Computed values

Ca2Sn3 (P4/mbm) | r2SCAN meta-GGA | reflectance trough wavelength: 470 nm | reflectivity at the dip: 45 %
La2CuCoO6 (#14) | r²SCAN+U shifted to the HSE06 gap | long-wavelength refractive index: 2.84 | high-frequency relative permittivity: 8.08 | refractive index at a wavelength of 589 nm: 4.33 | long-wavelength Δn: 0.107 | optical anisotropy Δn (589 nm): 0.645 | direct absorption onset at α = 1 μm⁻¹: 2.11 eV
Mg2Rh3Sb (#164) | r2SCAN meta-GGA | CIE L*: 76 | CIE a*: -2 | CIELAB yellow-blue coordinate b*: 2 | chroma in the CIE L*a*b* colour space: 3
Ti4AuAlN2 (P-6m2) | r2SCAN meta-GGA | mean Bader basin volume V_Bader of Ti: 9.8 Å3 | mean Bader basin volume V_Bader of Au: 22.9 Å3 | mean Bader basin volume V_Bader of Al: 20.9 Å3 | mean Bader basin volume V_Bader of N: 11.3 Å3
Y3Au2Al3 (#189) | r2SCAN meta-GGA | maximum ρλ over the transport axes: 35.9 ×10⁻¹⁶ Ω m²
Y4Au3Si (#25) | r2SCAN meta-GGA | bulk modulus B_0: 88 GPa
TiV6Cr2 (#12) | r2SCAN meta-GGA | plasma energy ħω_p: 4.31 eV | root-mean-square Fermi velocity: 2.76 ×10⁵ m/s | resistivity–mean free path product (ρλ): 7.92 ×10⁻¹⁶ Ω m² | lowest plasma frequency ω_p: 3.45 eV | Drude plasma energy (maximum over directions): 5.48 eV | resistivity scaling figure of merit ρλ for the best axis: 4.88 ×10⁻¹⁶ Ω m²
C8H20Cl3NPd (#71) | r²SCAN+rVV10 | mean Bader basin volume V_Bader of N: 7.3 Å3 | mean Bader basin volume V_Bader of H: 6.3 Å3 | mean Bader basin volume V_Bader of Pd: 20.7 Å3 | mean Bader basin volume V_Bader of C: 8.9 Å3 | mean Bader basin volume V_Bader of Cl: 30.4 Å3